DFT results

Crystal & Symmetry & System & Theory & Remark & Result & expt. \\
\hline
Ni2AlZr2N5 & Amm2 & - & r²SCAN & the magnetic order is undecided & max. atomic moment 0.12 μ_B; magnetisation μ0M 0.03 T; abs((N_↑ − N_↓)/(N_↑ + N_↓)) at EF 70 % & - \\
K3SmSb2 & Cmce & spin-restricted & r2SCAN+rVV10 & - & crystal density 3.42 g/cm³ & - \\
Ga2HfO5 & Pnnm & - & r²SCAN & - & formation energy per atom -2.63 eV atom⁻¹ & - \\
CoNi & Pnma & - & PBEsol & - & shear modulus G 109 GPa; elastic modulus (E) 284 GPa & CoNi (fcc, Fm-3m): shear modulus 69.6 GPa, Young's modulus 183.4 GPa (tensile test) \\
YHf3N3 & R-3m & - & r²SCAN & - & volume 14.0 Å³/atom & - \\
CaFe2O4 & P21 & - & HSE06 & - & net magnetic moment μ 0.00 μ_B/atom & - \\
CoTiN2 & P3m1 & double counting: fixed, bands: pbesol, kelvin: 600 & PBEsol+DMFT at 600 K with a fixed double counting & - & smaller of the magnetic-ion shares of the valence and conduction band edge states in DMFT, taken as 0 when no gap exists or a wide band sets it 0.00 % & - \\
Sc9B & P-3m1 & - & r²SCAN & - & calculated bandgap energy 0.00 eV & - \\
C5HB2N2 & R-3m & - & r2SCAN+rVV10 & - & formation energy per atom -0.56 eV atom⁻¹ & - \\
Mn3As & Pm-3n & - & r²SCAN & - & volume 14.2 Å³/atom & - \\
MgZrN2 & I41/amd & - & diffusion Monte Carlo on cohesion (with LDA's fixed nodes) & - & atomisation energy per atom calculated with diffusion QMC 5.94 eV atom⁻¹ & - \\
Tl2Ti2O7 & Fd-3m & - & r2SCAN+U+rVV10 & - & formation energy per atom -2.14 eV atom⁻¹ & - \\
Tl2MoO6 & P-1 & - & r²SCAN & - & formation energy per atom -1.33 eV atom⁻¹ & - \\
ZrNb3Fe6Ga2 (10-13) & P3m1 & - & r²SCAN & - & surface energy 2.44 J/m² & - \\
CoPt2Te4 & C2/m & spin-restricted & r2SCAN+rVV10 & - & volume 22.6 Å³/atom & - \\
Bi2O3 & P21 & - & a learned potential, harmonic, on a structure that the potential relaxed and DFT didn't & - & frequency of the softest zone-centre optic mode with a machine-learning interatomic potential (negative when imaginary) 25 cm^-1; highest Γ-point phonon frequency without LO-TO splitting (machine-learning potential) 590 cm^-1; lowest cell-doubling zone-boundary phonon frequency (MLIP, imaginary modes shown as negative) -5 cm^-1; upper limit of the phonon spectrum predicted by an ML potential 630 cm^-1 & - \\